Calculated properties

1. (110) tetragonal Ti3TaCoAl5 surface (space group P4mm), film thickness 5.9 Å: DFT-r2SCAN (remark: doubtful: the cells may be in different spin or electronic states, so their differences needn't come from the stated change) surface energy per unit area 2.0 J m-2
2. (10-10) rhombohedral LaIr2PdAl4 surface (space group R-3m), film thickness 4.9 Å: HISS (remark: doubtful: it includes the strain energy of another functional's geometry) surface energy per unit area 1.5 J m-2